First-principles data

At the r2SCAN on r2SCAN+rVV10 geometries level, a surface Ge atom (bonded to H, 2 Ge and Si, and to Mo of the adsorbate; 1.7 Å below the adsorbate-free surface's top heavy atom) beside reacted MoO2Cl2 (split into Cl2MoO (on Ge and H) and O (on Ge and Si)) on Si0.5Ge0.5(100) passivated with OH on the Si end and H on the Ge end of every dimer, switching sides from one dimer to the next in the row (adsorption density 0.82 nm⁻²) (remark: one random arrangement of the alloy; other products may be lower) shows a net Bader charge of the germanium atom in the ground state of -0.04 e and a Q_Bader of Ge (final state, incl. core-hole charge) of -0.42 e.
At the r2SCAN meta-GGA level, S on Ge's site in diamond-cubic Ge (space group Fd-3m) (at the measured lattice, charge 0) shows a ⟨q_Bader⟩ over 3 Ge atoms at 2.4 Å from the defect centre of 0.26 e, a Bader charge of one Ge atom 2.7 Å from the defect center of 0.01 e, a ⟨q_Bader⟩ over 3 Ge atoms at 3.7 Å from the defect centre of 0.02 e, a ⟨q_Bader⟩ over 3 Ge atoms at 4.0 Å from the defect centre of 0.00 e, a ⟨q_Bader⟩ over 3 Ge atoms at 4.3 Å from the defect centre of 0.01 e and a ⟨q_Bader⟩ over 3 Ge atoms at 4.4 Å from the defect centre of -0.01 e.
At the r2SCAN meta-GGA level, substitutional Mg on the Si site paired with substitutional Ge on the Si site in alpha-quartz SiO2 (space group P3_221) (charge -2, atom: Ge with 4 O at 1.68 to 1.78 Å, part of the defect) shows a net Bader charge on Ge in the ground state of 2.50 e.
According to r2SCAN on r2SCAN+rVV10 geometries, a surface Ge atom (bonded to 5 O; 1.5 Å below the surface's top heavy atom; one of 6 alike) of clean (110) face of GeO2 in the rutile structure (remark: less sure, as electrons probably drifted into a level that the hole pulls down) has a Q_Bader of Ge (final state, incl. core-hole charge) of 2.71 e.